Computed values

Compound	Space group	System	Theory	Result
Rb2MgFeH6	P-3m1	-	DFT (PBEsol)	compression modulus 22 GPa
Ag2AlGaTe4	P21	-	DFT (PBEsol)	formation energy per atom -0.22 eV atom⁻¹
Ir2MgSc3	-	(110)-oriented slab, ~9 Å thick, indexed on the ordered crystal's axes	DFT (r2SCAN)	work function Φ 3.73 eV
AsBa6Br4Cl2Sb	I4/mmm	-	DFT (r2SCAN)	effective mass of electrons 0.41 mₑ
IrCo5Ni	I4mm	(100) surface, 5.1 Å film	DFT (PBEsol)	average DOS within approximately ±0.2 eV of the Fermi level 1.300 states/eV per atom; spin polarization around the Fermi energy -55.82 %
NbS7TeW3	P3m1	neutral Nb self-interstitial (Nb_{i}), 36-atom simulation cell	DFT (LDA)	average DOS within approximately ±0.4 eV of the Fermi level 0.371 states/eV per atom
Al2LaSi2	I4/mmm	neutral vacancy on the La sublattice (VLa), 45-site supercell, all Δμ = 0 relative to the elemental phases	DFT (r2SCAN)	ΔE_f 2.70 eV
AlAs4GaIn2	I-42m	Ga-site Pb (PbGa), 1-in-5 replacement	DFT (r2SCAN)	calculated max. energy gap near E_F 0.429 eV; calculated HOMO-LUMO energy gap ΔE_HL 0.000 eV